DFT results

Task: estimate the transition-state theory with Eckart tunneling on ωB97M-V//ωB97X-D3(BJ) result for the reaction of Si(OCH₃)₄ with SiH₄ to form CH₃OSi(OCH₃)(SiH₃)OCH₃ and CH₃OH in the gas phase (remark: not checked against measurements).
Answer: base-10 logarithm of the limiting high-pressure rate constant k∞ in cm³ molecule⁻¹ s⁻¹ at 100 °C -49.7, base-10 logarithm of the limiting high-pressure rate constant k∞ in cm³ molecule⁻¹ s⁻¹ at 200 °C -41.9, base-10 logarithm of the limiting high-pressure rate constant k∞ in cm³ molecule⁻¹ s⁻¹ at 300 °C -36.8 and base-10 logarithm of the limiting high-pressure rate constant k∞ in cm³ molecule⁻¹ s⁻¹ at 400 °C -33.1

Q: What does transition-state theory with Eckart tunneling on ωB97M-V//ωB97X-D3(BJ) (ωB97X-V for some structures) give for the protolysis reaction WCl₆(g) + CH₃CH(CH₃)OH(g) → W(CH₃CH(CH₃)O)Cl₅(g) + HCl(g) (remark: this method missed its lab check on rates)?
A: The base-10 logarithm of the limiting high-pressure rate constant k∞ in cm³ molecule⁻¹ s⁻¹ at 100 °C is -22.8, the base-10 logarithm of the limiting high-pressure rate constant k∞ in cm³ molecule⁻¹ s⁻¹ at 200 °C is -21.2, the base-10 logarithm of the limiting high-pressure rate constant k∞ in cm³ molecule⁻¹ s⁻¹ at 300 °C is -20.0 and the base-10 logarithm of the limiting high-pressure rate constant k∞ in cm³ molecule⁻¹ s⁻¹ at 400 °C is -19.2.

Task: estimate the transition-state theory with Eckart tunneling on PBE0-D3(BJ)//ωB97X-D3(BJ) result for the gas-phase ligand exchange ScCp3 + Al(CH3)3 → Sc(CH3)Cp2 + Al(CH3)2Cp (remark: not checked against measurements; overstated, as the saddle lies below the reactants).
Answer: base-10 logarithm of the limiting high-pressure rate constant k∞ in cm³ molecule⁻¹ s⁻¹ at 100 °C -14.9, base-10 logarithm of the limiting high-pressure rate constant k∞ in cm³ molecule⁻¹ s⁻¹ at 200 °C -14.8, base-10 logarithm of the limiting high-pressure rate constant k∞ in cm³ molecule⁻¹ s⁻¹ at 300 °C -14.7 and base-10 logarithm of the limiting high-pressure rate constant k∞ in cm³ molecule⁻¹ s⁻¹ at 400 °C -14.7

Q: What does transition-state theory with Eckart tunneling on r2SCAN-D4//ωB97X-D3(BJ) give for the gas-phase reaction WF6 + Si(OCH3)(OSiH3)3 → W(OSi(OSiH3)3)F5 + CH3F (second reactant: a molecular model of a methoxy group; surface modeled: silica) (remark: not checked against measurements)?
A: The base-10 logarithm of the limiting high-pressure rate constant k∞ in cm³ molecule⁻¹ s⁻¹ at 100 °C is -45.2, the base-10 logarithm of the limiting high-pressure rate constant k∞ in cm³ molecule⁻¹ s⁻¹ at 200 °C is -39.0, the base-10 logarithm of the limiting high-pressure rate constant k∞ in cm³ molecule⁻¹ s⁻¹ at 300 °C is -34.9 and the base-10 logarithm of the limiting high-pressure rate constant k∞ in cm³ molecule⁻¹ s⁻¹ at 400 °C is -32.0.